Computed values

We ran r2SCAN on IrCu (P4/nmm) and found that its density is 16.38 g/cm³, its mean distance to the nearest neighbour is 2.566 Å, its lattice constant a is 2.717 Å, its lattice constant c is 7.024 Å and its mean distance from the Ir site to its 13 nearest neighbours is 2.723 Å.
When yttrium sesquiselenide (P-3m1) is calculated with PBEsol, the density is 5.337 g/cm³, the mean distance to the nearest neighbour is 2.822 Å, the lattice constant a is 4.459 Å, the lattice constant c is 7.495 Å and the mean distance from the Se site to its first shell of neighbours is 2.945 Å. Experimentally, Y2Se3 (Fddd) has a density of 5.13 g/cm³.